DFT results

r²SCAN gives Cd2Mg3S3Se2 (Imm2) (under biaxial strain of +0.8% in the (010) plane) a volume of 25 Å³ per atom.